DFT results

| Formula | Symmetry | Method | Result |
|---|---|---|---|
| Hf$_4$FeCo | No. 97 | DFT-r2SCAN | intraband plasma frequency 2.40 eV; rms band velocity at the Fermi level 2.38 ×10⁵ m/s; λ × ρ$_0$ 23.3 ×10⁻¹⁶ Ω m²; smallest intraband plasma frequency 2.26 eV; plasma frequency along the direction where it is highest 2.47 eV; figure of merit ρλ along the optimal transport axis 23.3 ×10⁻¹⁶ Ω m² |
| La$_4$RhGa$_3$ | No. 25 | DFT-r2SCAN | intraband plasma frequency 2.51 eV; rms band velocity at the Fermi level 2.75 ×10⁵ m/s; λ × ρ$_0$ 24.1 ×10⁻¹⁶ Ω m²; smallest intraband plasma frequency 1.92 eV; plasma frequency along the direction where it is highest 2.82 eV; figure of merit ρλ along the optimal transport axis 19.6 ×10⁻¹⁶ Ω m² |
| Sr$_2$LaZn | No. 99 | DFT-r2SCAN | intraband plasma frequency 1.64 eV; rms band velocity at the Fermi level 3.27 ×10⁵ m/s; λ × ρ$_0$ 67.1 ×10⁻¹⁶ Ω m²; smallest intraband plasma frequency 1.14 eV; plasma frequency along the direction where it is highest 1.84 eV; figure of merit ρλ along the optimal transport axis 54.0 ×10⁻¹⁶ Ω m² |
| Sc$_8$Ru$_2$In | No. 44 | DFT-r2SCAN | intraband plasma frequency 1.73 eV; rms band velocity at the Fermi level 1.91 ×10⁵ m/s; λ × ρ$_0$ 33.6 ×10⁻¹⁶ Ω m²; smallest intraband plasma frequency 1.19 eV; plasma frequency along the direction where it is highest 1.98 eV; figure of merit ρλ along the optimal transport axis 26.7 ×10⁻¹⁶ Ω m² |
| Ca$_3$Au$_2$Al$_4$ | No. 12 | DFT-r2SCAN | intraband plasma frequency 3.71 eV; rms band velocity at the Fermi level 4.98 ×10⁵ m/s; λ × ρ$_0$ 19.4 ×10⁻¹⁶ Ω m²; smallest intraband plasma frequency 2.89 eV; plasma frequency along the direction where it is highest 4.67 eV; figure of merit ρλ along the optimal transport axis 12.9 ×10⁻¹⁶ Ω m² |
| Sr$_2$PdPt | No. 11 | DFT-r2SCAN | intraband plasma frequency 1.79 eV; rms band velocity at the Fermi level 4.15 ×10⁵ m/s; λ × ρ$_0$ 74.8 ×10⁻¹⁶ Ω m²; smallest intraband plasma frequency 1.48 eV; plasma frequency along the direction where it is highest 2.15 eV; figure of merit ρλ along the optimal transport axis 49.0 ×10⁻¹⁶ Ω m² |
| Sr2Zn4Sn3Ge | P-4m2 | DFT-r2SCAN | intraband plasma frequency 4.84 eV; rms band velocity at the Fermi level 9.98 ×10⁵ m/s; λ × ρ$_0$ 22.7 ×10⁻¹⁶ Ω m²; smallest intraband plasma frequency 1.81 eV; plasma frequency along the direction where it is highest 5.78 eV; figure of merit ρλ along the optimal transport axis 16.3 ×10⁻¹⁶ Ω m² |
| filled skutterudite YFe$_4$P$_{12}$ | - | DFT-r2SCAN | intraband plasma frequency 1.60 eV; rms band velocity at the Fermi level 1.73 ×10⁵ m/s; λ × ρ$_0$ 38.7 ×10⁻¹⁶ Ω m² |
| Zr$_3$Fe$_8$Cu | No. 160 | DFT-r2SCAN | intraband plasma frequency 2.61 eV; rms band velocity at the Fermi level 2.31 ×10⁵ m/s; λ × ρ$_0$ 19.3 ×10⁻¹⁶ Ω m²; smallest intraband plasma frequency 2.38 eV; plasma frequency along the direction where it is highest 2.71 eV; figure of merit ρλ along the optimal transport axis 18.0 ×10⁻¹⁶ Ω m² |
| Mg$_3$Pt$_3$CuZn$_2$ | No. 189 | DFT-r2SCAN | intraband plasma frequency 5.70 eV; rms band velocity at the Fermi level 8.26 ×10⁵ m/s; λ × ρ$_0$ 13.5 ×10⁻¹⁶ Ω m²; smallest intraband plasma frequency 5.15 eV; plasma frequency along the direction where it is highest 5.95 eV; figure of merit ρλ along the optimal transport axis 12.7 ×10⁻¹⁶ Ω m² |
| Sc$_2$CuGe | No. 11 | DFT-r2SCAN | intraband plasma frequency 2.57 eV; rms band velocity at the Fermi level 2.76 ×10⁵ m/s; λ × ρ$_0$ 22.2 ×10⁻¹⁶ Ω m²; smallest intraband plasma frequency 2.20 eV; plasma frequency along the direction where it is highest 2.87 eV; figure of merit ρλ along the optimal transport axis 19.4 ×10⁻¹⁶ Ω m² |
| Sc$_4$InAlN$_2$ | No. 187 | DFT-r2SCAN | intraband plasma frequency 4.08 eV; rms band velocity at the Fermi level 4.56 ×10⁵ m/s; λ × ρ$_0$ 14.3 ×10⁻¹⁶ Ω m²; smallest intraband plasma frequency 1.22 eV; plasma frequency along the direction where it is highest 4.92 eV; figure of merit ρλ along the optimal transport axis 9.91 ×10⁻¹⁶ Ω m² |